## ordered CdS₀.₇₅Se₀.₂₅ (I4/mmm, tetragonal)
PBEsol results
volume: 20.2 Å³/atom

## BeAg₂I₄ (I4̄2m, tetragonal)
HSE06+BSE results
refractive index at 589 nm with excitons: 2.287

## Si (C2/m, monoclinic), ε_[100] = -1%, uniaxial
HSE06 results
computed band gap: 0.77 eV
expt.: unstrained Si (adamantine, Fd-3m): band gap = 1.12 eV (300 K)

## BiCuO4 (Cmmm), +0.5% biaxial strain in the (001) plane
HSE06 results
lowest optical phonon at the zone centre (negative if imaginary): -438.0 cm⁻¹

## ordered Na₁.₅Li₀.₅Te (P4̄m2, tetragonal)
BEEF-vdW results
elastic constant C13: 14.42 GPa
elastic constant C33: 38.47 GPa
elastic constant C44: 9.46 GPa
Poisson's ratio (Hill average): 0.289
longitudinal speed of sound in a polycrystal: 3.505 km/s
transverse speed of sound in a polycrystal: 1.909 km/s

## MgTlSbCl6 (P312)
PET-OMat-S (machine-learned potential) results
shear modulus (Hill average): 6.05 GPa
Young's modulus (Hill average): 16.15 GPa
elastic constant C11: 32.24 GPa
elastic constant C12: 18.53 GPa
elastic constant C13: 11.03 GPa
elastic constant C33: 15.55 GPa

## ordered Ge₀.₅Si₅.₅C (R3m, rhombohedral), uniaxially strained by -2.4% along [0001], zero transverse strain
PBEsol results
lowest optical phonon at the zone centre (negative if imaginary): 53.76 cm⁻¹

## Sr₄Te₃ (R3̄m, rhombohedral), at p = 1 GPa
r2SCAN results
lattice constant a: 4.618 Å
lattice constant c: 45.56 Å
density: 4.342 g/cm³
mean distance to the nearest neighbour: 3.300 Å
shortest distance from Te to its first shell of neighbours: 3.295 Å
longest distance from Te to its first shell of neighbours: 3.313 Å